DFT results

At the r²SCAN level, Mn5B6 (Cmmm) shows an adhesion energy per unit area on MgO(001) from r2SCAN DFT of 1.33 J m-2 and a wetting ratio on MgO(001) (r2SCAN) of 0.29.

At the r²SCAN level, Ta3W (Immm) shows an adhesion energy per unit area on MgO(001) from r2SCAN DFT of 0.65 J m-2, an interface energy with MgO(001) (r2SCAN) of 3.25 J m-2 and a wetting ratio on MgO(001) (r2SCAN) of 0.12.